Crystal; Theory; Areal energy density of the interface [J m-2]
RuO2/Ge(001) metal-semiconductor junction; r²SCAN; -1.10
Lu3Si5/ZnSe(001) metal-semiconductor junction; r²SCAN; -0.31